First-principles data

With hybrid DFT (HSE06), we obtain for MnZnCu2Te4 (P-42m, #111) (remark: not the ground state) a total magnetic moment per atom of 0.0 μB per atom.
Calculations on CsAlSe2 (Immm, #71) (at 8 GPa) with rMS-RPBEl yield an energy at which optical absorption first reaches 10 per micrometre of 4.106 eV, a 589 nm reflectivity of 16.59 %, a refractive index at a wavelength of 589 nm of 2.375, an Im(ñ) at 589 nm of 0.000, a refractive index at a wavelength of 193 nm of 2.885 and an Im(ñ) at 193 nm of 1.780.